Simulation summary

## Ba₂NbSnO₆ [#123]
PBE results
density: 6.457 g/cm3
mean distance to the closest neighbouring atom: 2.235 Å
unit-cell parameter a: 4.202 Å
length of lattice vector c: 8.481 Å
⟨d⟩ from the Nb site to its 6 NNs: 2.055 Å

## cubic Mn₃O₄
LDA+U results
magnetic moment per atom: 0.43 μB per atom
experiment: Mn3O4 (body-centred tetragonal, I41/amd): saturation moment per atom = 0.264 μB (0 K)

## AlN, -4.5% [112̄0] uniaxial strain, lateral dimensions fixed
GW (G₀W₀@PBE) results
computed minimum direct energy gap: 6.069 eV
experiment: unstrained AlN (hexagonal, P63mc): band gap = 5.9 eV (293 K)

## rocksalt SnC
LDA results
remark: doubtful: it includes the strain energy of another functional's geometry
relative energy vs. the Imm2 polymorph: 196.1 meV atom⁻¹